| compound | case | theory | computed direct gap Eg,dir [eV] | maximum spin magnetic moment on a single atom [Bohr magnetons] |
|---|---|---|---|---|
| CrCl3 | ultrathin sheet | HSE03 | 3.816 | 2.982 |